Calculated properties

r2SCAN+rVV10 predicts that Ca2RhBi2 (space group C2/m, #12) has a cell volume per atom of 26.6 Å^3/atom.